{"formula": "CoInRu4", "sg": "Pm", "xc": "DFT (PBEsol)", "density of states within about 0.2 eV of the Fermi energy [states/eV per atom]": 1.204, "degree of spin polarisation around EF [%]": -5.97, "largest on-site spin moment [μ_B]": 0.444}
{"formula": "MgAl2Se4", "sg": "R-3m", "xc": "DFT (LDA)", "directional harmonic mean hole mass ⟨1/mh*⟩⁻¹ [m0]": 0.662}
{"formula": "La3NiGa5", "sg": "No. 189", "xc": "PET-OMat-S (machine-learned potential)", "softest optical mode frequency at q = 0 (negative if unstable) [cm-1]": 71.87}
{"formula": "C3BrN", "sg": "P21/m", "xc": "rev-vdW-DF2", "E_form [eV per atom]": 0.68}
{"formula": "Fe6PtPd", "sg": "No. 12", "case": "C2/m-ordered", "xc": "DFT (PBEsol)", "volume [Å³ per atom]": 12.4}
{"formula": "KHTeO3", "sg": "P-1", "xc": "MACE-MPA-0 (machine-learned potential)", "volume [Å³ per atom]": 18.2}
{"formula": "Ru4Co2MnNi", "sg": "No. 38", "xc": "r2SCAN+rVV10", "remark": "doubtful: it includes the strain energy of another functional's geometry", "E_form [eV per atom]": 0.13}
{"formula": "Sc5RhPd4", "sg": "No. 123", "xc": "optB86b-vdW", "density of states within about 0.2 eV of the Fermi energy [states/eV per atom]": 0.645}
{"formula": "PbSnZnSe3", "sg": "I4mm", "case": "at 2 GPa", "xc": "DFT (r2SCAN)", "remark": "doubtful: the average over energy may be far from the value at the Fermi level itself, and can even change the other way", "density of states within about 0.2 eV of the Fermi energy [states/eV per atom]": 0.095}
{"formula": "TiCo2IrSi5", "sg": "No. 156", "case": "under biaxial strain of +1% in the (0001) plane", "xc": "DFT (r2SCAN)", "out-of-plane strain normal to (0001) [%]": -0.962}
{"formula": "cubic Mn3Ga", "sg": "No. 225", "xc": "r2SCAN-L", "total magnetic moment per atom [μ_B/atom]": 0.00, "experiment": "Mn3Ga (cubic D0_3, Fm-3m): saturation moment per atom 0.133 μB (film, 300 K, on V-buffered MgO, possible atomic disorder)"}
{"formula": "TiFe2CoNi", "sg": "No. 99", "xc": "PET-OMat-S (machine-learned potential)", "remark": "without LO-TO splitting", "highest optical phonon frequency at Γ [cm-1]": 279}
{"formula": "PbFI", "case": "sheet, -1% uniaxial strain in its plane, at right angles to a shortest lattice vector", "xc": "DFT (PBEsol)", "ionization energy [eV]": 6.47}
{"formula": "Ta6W5Co", "sg": "Immm", "xc": "hybrid DFT (HSE06)", "density of states within about 0.4 eV of the Fermi energy [states/eV per atom]": 0.469}
{"formula": "C2H6Hg2O6S2", "sg": "C2/c", "xc": "rVV10", "softest optical mode frequency at q = 0 (negative if unstable) [cm-1]": 28.95}
{"formula": "ScSe4", "sg": "No. 124", "xc": "hybrid DFT (HSE06)", "calculated band gap [eV]": 0.00}
{"formula": "MnIrP", "sg": "No. 189", "xc": "DFT (r2SCAN)", "E_form [eV per atom]": -0.59}
{"formula": "MoCo3Si5", "sg": "No. 156", "xc": "DFT (PBEsol)", "density of states within about 0.2 eV of the Fermi energy [states/eV per atom]": 0.233}
{"formula": "Pd4In3Sn3", "sg": "P2/c", "xc": "DFT (r2SCAN)", "volume [Å³ per atom]": 20.6}
{"formula": "Sr2Bi2S7", "sg": "No. 74", "case": "under an applied pressure of 2 GPa", "xc": "PET-OMat-S (machine-learned potential)", "volume [Å³ per atom]": 25.9}
{"formula": "C3IN", "sg": "P21/m", "case": "at 3 GPa", "xc": "PET-OMat-S+D3(BJ) (machine-learned potential)", "volume [Å³ per atom]": 16.9}
{"formula": "NaLiZnO2", "sg": "No. 156", "xc": "vdW-DF", "electron effective mass [m0]": 0.29}
{"formula": "Sb2Se2S", "sg": "No. 160", "xc": "rev-vdW-DF2", "remark": "without LO-TO splitting", "highest optical phonon frequency at Γ [cm-1]": 245}
{"formula": "GaAlPAs", "sg": "No. 156", "case": "under biaxial strain of +3% in the (0001) plane", "xc": "LDA (VWN)", "directional harmonic mean hole mass ⟨1/mh*⟩⁻¹ [m0]": 0.325}